Calculated properties

| Formula | Case | Functional | Remark | Quadrupole coupling C_Q of ⁶⁷Zn [MHz] |
|---|---|---|---|---|
| amorphous InGaZnO4 (cooled at 270 K/ps) | Zn atom (bonded to 4 O; 3.28 Å from the defect) at interstitial H (charge -1; as H on metal; nearest metals Zn at 1.7 Å, In at 1.8 Å, Ga at 2.5 Å, Zn at 3.3 Å and Zn at 3.3 Å) | HSE06 on r2SCAN geometries | such values missed their lab check; a learned potential made the glass; usually not the lowest form at this charge | -16.2 |